Computed values

trigonal TlHgRhI6 (space group P312) by PET-MAD-S 1.6 (machine-learned potential) -> enthalpy of formation -0.5 eV per atom
Tl3In5S4 (space group P3m1) by PET-MAD-S 1.6 (machine-learned potential) -> enthalpy of formation -0.4 eV per atom